First-principles data

Crystal, Symmetry, System, measured, Theory, Electron affinity [eV]
MgCdS2, P3m1, "(11-20) surface, 8.1 Å film", -, PBEsol, 3.75
Bi₄O₄Cl₃Br, "Amm2, #38", "ultrathin sheet, layer count 2", -, HSE06, 4.59
hafnium titanate(110), "Pmc2₁, #26", film thickness 3.6 Å, -, PBEsol, 3.61
rutile-type calcium bromide(001), -, film thickness 4.4 Å, -, HSE06, 2.31
GeSi₃H, -, ultrathin sheet, -, PBEsol, 3.90
AlBAs₂, -, "(112̄0) surface slab, ~9 Å thick ({110} of the parent cubic lattice), outermost As replaced by Sb", -, PBEsol, 4.40
theta-alumina(001), -, film thickness 16.5 Å, Al2O3 (amorphous): electron affinity 3 eV, BLYP, 3.51
germanium telluride, "Ibam, #72", "ultrathin sheet, layer count 2", "GeTe (R3m): electron affinity 4.2 eV (2e+20 carriers per cm³, from Al-Al2O3-GeTe junction, tunnelling)", LDA, 4.88
rock-salt strontium oxide(110), -, film thickness 9.0 Å, SrO (Fm-3m): electron affinity 1 eV, PBEsol, 1.36
zinc-blende indium antimonide(110), -, film thickness 11.7 Å, "electron affinity 4.59 eV (single crystal, (110) face, photoelectric threshold minus gap)", HSEsol, 3.96
calcium chloride, -, "(111) surface slab, approx. thickness 8 Å, Br instead of the outermost Cl", -, PBE+D3, 2.43
MgSiO3, -, "(100) film, about 10 Å thick (on the ordered crystal's own axes), with Ge for the outermost Si", -, PBEsol, 4.01
MgZnSe2, P3m1, "(11-20) surface, 8.3 Å film", -, PBE0@PBE, 2.98
In₂PSb(112̄0), "R3m, #160", film thickness 6.7 Å, -, PBEsol, 4.44
Be₃ZnS₂Te₂(112̄0), "R3m, #160", film thickness 7.7 Å, -, r2SCAN, 3.17
zinc-blende gallium antimonide(110), -, film thickness 17.3 Å, "electron affinity 4.06 eV (single crystal, (110) face, photoelectric threshold minus gap)", HSE06, 3.75